{"formula": "Sc4RhAu2Zn", "sg": "R-3m", "xc": "DFT-r2SCAN", "principal component of the electric field gradient at the gold site [×10²¹ V/m²]": 2.60, "(V_xx − V_yy)/V_zz at the Au site": 0.00, "absolute value of the nuclear quadrupole coupling constant of gold [MHz]": 34.5, "highest nuclear quadrupole resonance frequency of gold [MHz]": 17.2}
{"formula": "ordered Mg0.5Hg0.5Te", "sg": "Pmn21", "xc": "r²SCAN+rVV10", "principal component of the electric field gradient at the mercury site [×10²¹ V/m²]": -1.65, "(V_xx − V_yy)/V_zz at the Hg site": 0.66}
{"formula": "LaAuIn", "sg": "Pnma", "xc": "DFT-r2SCAN", "principal component of the electric field gradient at the gold site [×10²¹ V/m²]": 14.7, "(V_xx − V_yy)/V_zz at the Au site": 0.34}
{"formula": "MoPt6Zn", "sg": "P4/mmm", "xc": "DFT-r2SCAN", "principal component of the electric field gradient at the molybdenum site [×10²¹ V/m²]": 0.31, "absolute value of the nuclear quadrupole coupling constant of molybdenum [MHz]": 0.163, "highest nuclear quadrupole resonance frequency of molybdenum [MHz]": 0.049}
{"formula": "Na4Au2SbAs", "sg": "Amm2", "xc": "DFT-r2SCAN", "principal component of the electric field gradient at the gold site [×10²¹ V/m²]": -42.7, "(V_xx − V_yy)/V_zz at the Au site": 0.54, "absolute value of the nuclear quadrupole coupling constant of gold [MHz]": 565, "highest nuclear quadrupole resonance frequency of gold [MHz]": 296}
{"formula": "Rh4Pt2Sn2B", "sg": "I4/mmm", "xc": "DFT-r2SCAN", "principal component of the electric field gradient at the platinum site [×10²¹ V/m²]": -15.0, "(V_xx − V_yy)/V_zz at the Pt site": 0.00}
{"formula": "LaIrIn4", "sg": "Cmcm", "xc": "DFT-r2SCAN", "principal component of the electric field gradient at the iridium site [×10²¹ V/m²]": 7.49, "(V_xx − V_yy)/V_zz at the Ir site": 0.51}
{"formula": "RbCrOsO6", "sg": "P312", "xc": "DFT-r2SCAN", "principal component of the electric field gradient at the osmium site [×10²¹ V/m²]": 8.84, "(V_xx − V_yy)/V_zz at the Os site": 0.32, "absolute value of the nuclear quadrupole coupling constant of osmium [MHz]": 184, "highest nuclear quadrupole resonance frequency of osmium [MHz]": 93.4}
{"formula": "Zr2Pd3Au3", "sg": "R32", "xc": "DFT-r2SCAN", "principal component of the electric field gradient at the gold site [×10²¹ V/m²]": -21.0, "(V_xx − V_yy)/V_zz at the Au site": 0.01, "absolute value of the nuclear quadrupole coupling constant of gold [MHz]": 278, "highest nuclear quadrupole resonance frequency of gold [MHz]": 139}
{"formula": "Ba8PdGa2", "sg": "C2/m", "xc": "r²SCAN+rVV10", "principal component of the electric field gradient at the palladium site [×10²¹ V/m²]": -3.16, "(V_xx − V_yy)/V_zz at the Pd site": 0.28, "absolute value of the nuclear quadrupole coupling constant of palladium [MHz]": 50.4, "highest nuclear quadrupole resonance frequency of palladium [MHz]": 14.9, "principal component of the electric field gradient at the gallium site [×10²¹ V/m²]": 2.58, "(V_xx − V_yy)/V_zz at the Ga site": 0.45}
{"formula": "Ac2HgS4", "sg": "C2/m", "xc": "r²SCAN+rVV10", "principal component of the electric field gradient at the mercury site [×10²¹ V/m²]": -69.3, "(V_xx − V_yy)/V_zz at the Hg site": 0.00, "absolute value of the nuclear quadrupole coupling constant of mercury [MHz]": 649, "highest nuclear quadrupole resonance frequency of mercury [MHz]": 324}
{"formula": "FePt2Cu", "sg": "R-3m", "xc": "DFT-r2SCAN", "principal component of the electric field gradient at the iron site [×10²¹ V/m²]": -0.95, "principal component of the electric field gradient at the platinum site [×10²¹ V/m²]": 8.28, "(V_xx − V_yy)/V_zz at the Pt site": 0.00}
{"formula": "Sc2Rh5AuB2", "sg": "P4/mbm", "xc": "DFT-r2SCAN", "principal component of the electric field gradient at the gold site [×10²¹ V/m²]": 3.82, "(V_xx − V_yy)/V_zz at the Au site": 0.00}
{"formula": "Mg3IrZn2", "sg": "P2/m", "xc": "DFT-r2SCAN", "principal component of the electric field gradient at the iridium site [×10²¹ V/m²]": -9.23, "(V_xx − V_yy)/V_zz at the Ir site": 0.67, "absolute value of the nuclear quadrupole coupling constant of iridium [MHz]": 182, "highest nuclear quadrupole resonance frequency of iridium [MHz]": 97.7}
{"formula": "U3TiSb5", "sg": "P63/mcm", "xc": "r²SCAN+rVV10", "principal component of the electric field gradient at the titanium site [×10²¹ V/m²]": -4.19, "(V_xx − V_yy)/V_zz at the Ti site": 0.00, "absolute value of the nuclear quadrupole coupling constant of titanium [MHz]": 25.0, "highest nuclear quadrupole resonance frequency of titanium [MHz]": 5.36}
{"formula": "Pt2AuTe3", "sg": "P-3m1", "xc": "DFT-r2SCAN", "principal component of the electric field gradient at the gold site [×10²¹ V/m²]": -4.01, "(V_xx − V_yy)/V_zz at the Au site": 0.00, "absolute value of the nuclear quadrupole coupling constant of gold [MHz]": 53.0, "highest nuclear quadrupole resonance frequency of gold [MHz]": 26.5}